[SCAN+rVV10] Cd3Hg3S2Te4 (space group P3m1): heat of formation = -0.31 eV/atom
[HSEsol] Pd3Ag2 (space group P4/mmm), (001) plane strained biaxially by +1%: electronic DOS in a window of about ±0.2 eV centered on the Fermi energy = 0.459 states/eV per atom, strain energy per atom = 1.441 meV atom⁻¹, ⟨σ_∥⟩ (tension positive) = 1.284 GPa